Computed values

cyclohexasulfur (S) (under biaxial strain of -1.5% in the (11-20) plane) was studied in r²SCAN+D3(BJ), where its median of the energy distribution of optical transitions equals 5.912 eV, its E<sub>strained</sub> − E<sub>unstrained</sub> equals 1.194 meV per atom and its average of the two in-plane principal stresses (tension taken as positive) equals -0.470 GPa.
monoclinic NiN<sub>4</sub>H<sub>6</sub>O<sub>4</sub> (space group C2/m) (2 GPa) was studied in r²SCAN+rVV10, where its median of the energy distribution of optical transitions equals 6.048 eV.
orthorhombic Pb<sub>3</sub>CdSe<sub>4</sub> (space group Amm2) (1 GPa) was studied in TASK, where its median of the energy distribution of optical transitions equals 3.945 eV.
rhombohedral CdHg<sub>3</sub>Zn<sub>3</sub>Te<sub>7</sub> (space group R3m) was studied in mTASK, where its median of the energy distribution of optical transitions equals 4.489 eV.
cubic ScAl<sub>3</sub>N<sub>4</sub> (space group P-43m) was studied in r2SCAN meta-GGA, where its median of the energy distribution of optical transitions equals 7.662 eV and its configurational energy (Amm2 ordering taken as zero) equals -8.373 meV per atom.
Within DFT (PBEsol), orthorhombic InAl<sub>3</sub>As<sub>3</sub>P (space group Amm2) (+3% [100]/[001] shear strain) is found to have a median of the energy distribution of optical transitions of 4.120 eV, an E<sub>strained</sub> − E<sub>unstrained</sub> of 3.105 meV per atom and a tangential stress of 1.413 GPa.
Within r²SCAN+rVV10, rhombohedral SnZnGe<sub>2</sub>O<sub>6</sub> (space group R3) is found to have a median of the energy distribution of optical transitions of 8.412 eV.
Within r2SCAN meta-GGA, monoclinic Lu<sub>2</sub>TaNbO<sub>8</sub> (space group P2) is found to have a median of the energy distribution of optical transitions of 8.971 eV.
rhombohedral La<sub>2</sub>PbZrO<sub>6</sub> (space group R3) was studied in r2SCAN meta-GGA, where its median of the energy distribution of optical transitions equals 7.377 eV.
trigonal Na<sub>2</sub>TeF<sub>6</sub> (space group P-31m) (P-31m site ordering, fraction of unlike pairs = 33%) was studied in HSE06 hybrid DFT, where its median of the energy distribution of optical transitions equals 7.293 eV.
orthorhombic Sc<sub>4</sub>P<sub>2</sub>SbAsO<sub>16</sub> (space group Immm) (under uniaxial strain of +2.4% in the [010] direction, other dimensions fixed) was studied in r2SCAN meta-GGA, where its median of the energy distribution of optical transitions equals 9.103 eV, its E<sub>strained</sub> − E<sub>unstrained</sub> equals 5.735 meV per atom and its σ<sub>uniaxial</sub> (tensile > 0) equals 7.615 GPa.
Within r2SCAN meta-GGA, orthorhombic Sr<sub>3</sub>GeO (space group Pnma) (6 GPa) is found to have a median of the energy distribution of optical transitions of 2.554 eV.
cubic KBaHgSb (space group P-43m) was studied in DFT (PBEsol), where its median of the energy distribution of optical transitions equals 1.730 eV, its configurational energy (F-43m ordering taken as zero) equals 12.52 meV per atom and its orientationally averaged effective hole mass (harmonic average) equals 0.316 mₑ.
rhombohedral NaTaF<sub>6</sub> (space group R-3m) was studied in DFT (PBEsol), where its median of the energy distribution of optical transitions equals 11.55 eV.
Within r2SCAN meta-GGA, monoclinic BaAs<sub>3</sub> (space group P2<sub>1</sub>/c) is found to have a median of the energy distribution of optical transitions of 3.528 eV.
orthorhombic ThTeF<sub>2</sub> (space group Pmmn) was studied in r2SCAN meta-GGA, where its median of the energy distribution of optical transitions equals 5.032 eV.
alpha-TeO<sub>2</sub> was studied in r2SCAN meta-GGA, where its median of the energy distribution of optical transitions equals 6.503 eV.
Within SCAN, CaHfPb2O6 (space group F-43m) is found to have a median of the energy distribution of optical transitions of 6.472 eV.
Within DFT (PBEsol), tetragonal Fr<sub>2</sub>NaLiSe<sub>2</sub> (space group P-4m2) (under uniaxial strain of -3% in the [100] direction) is found to have a median of the energy distribution of optical transitions of 5.188 eV, an E<sub>strained</sub> − E<sub>unstrained</sub> of 2.479 meV per atom and a σ<sub>uniaxial</sub> (tensile > 0) of -0.823 GPa.
Within HSE06+BSE, rhombohedral K<sub>2</sub>NaYCl<sub>6</sub> (space group R-3) is found to have a median of the energy distribution of optical transitions of 8.478 eV.
trigonal ScTlSe<sub>2</sub>O<sub>8</sub> (space group P-3m1) was studied in r2SCAN meta-GGA, where its median of the energy distribution of optical transitions equals 8.843 eV.
rhombohedral KIF<sub>6</sub> (space group R-3m) was studied in DFT (PBEsol), where its median of the energy distribution of optical transitions equals 7.695 eV.
Within r²SCAN+rVV10, 2H-WTe2 (space group P63/mmc) (at 1 GPa) is found to have a median of the energy distribution of optical transitions of 3.626 eV.
Within r2SCAN meta-GGA, monoclinic Ba<sub>2</sub>BiTaO<sub>6</sub> is found to have a median of the energy distribution of optical transitions of 7.082 eV.